{"compound": "tetragonal Cu2MnSiSe4", "space_group": "I-42m, No. 121", "method": "r2SCAN", "largest on-site spin moment [Bohr magnetons]": 4.423}
{"compound": "monoclinic Mn2F3I", "space_group": "Cm, No. 8", "method": "PBEsol+SOC", "remark": "not the ground state", "largest on-site spin moment [Bohr magnetons]": 4.454, "largest absolute orbital contribution to an atom's magnetic moment [Bohr magnetons]": 0.004}
{"compound": "rhombohedral Mn2Hg2STe3", "space_group": "R3m, No. 160", "method": "HSE06", "largest on-site spin moment [Bohr magnetons]": 4.573}
{"compound": "tetragonal sodium manganese tin sulfide (Na2MnSnS4)", "space_group": "I-4, No. 82", "system": "ε_biax = +1% in the (001) plane", "method": "PBE0", "largest on-site spin moment [Bohr magnetons]": 4.468}
{"compound": "CaMgVI6", "space_group": "P312", "system": "+2% biaxial strain in the (0001) plane, other dimensions held", "method": "HSE06+D3", "largest on-site spin moment [Bohr magnetons]": 2.683, "strain energy per atom [meV atom⁻¹]": 4.807, "half-trace of the in-plane stress tensor (compression negative) [GPa]": 0.959}
{"compound": "orthorhombic Sc3VO4Br4", "space_group": "Fmm2, No. 42", "system": "under an applied pressure of 1.5 GPa", "method": "vdW-DF", "largest on-site spin moment [Bohr magnetons]": 1.870}
{"compound": "CsLiMnTe2", "space_group": "I-4m2", "method": "r2SCAN", "remark": "not the ground state", "largest on-site spin moment [Bohr magnetons]": 4.554}
{"compound": "trigonal zirconium vanadium bromide (ZrVBr6)", "space_group": "P-31m, No. 162", "system": "under an applied pressure of 1.5 GPa", "method": "HISS", "largest on-site spin moment [Bohr magnetons]": 2.604}
{"compound": "tetragonal barium nickel titanium oxide (BaNi2Ti2O7)", "space_group": "I4/mmm, No. 139", "method": "r2SCAN", "remark": "not the ground state", "largest on-site spin moment [Bohr magnetons]": 1.670}
{"compound": "tetragonal PrOF", "space_group": "P4/nmm, No. 129", "method": "HSE06", "largest on-site spin moment [Bohr magnetons]": 1.902}
{"compound": "rhombohedral barium nickel oxide (Ba3NiO4)", "space_group": "R-3c, No. 167", "method": "LDA+U", "largest on-site spin moment [Bohr magnetons]": 1.438}
{"compound": "triclinic CuAgSe4O10", "space_group": "P-1, No. 2", "method": "PBEsol+U", "largest on-site spin moment [Bohr magnetons]": 0.579}